Calculated properties

## orthorhombic CdZnSn2O6 (Pmc2_1)
r2SCAN results
incompressibility: 183 GPa

## hexagonal V27ON26 (P-6m2), nonmagnetic calculation
r2SCAN results
V/N: 8 Å^3/atom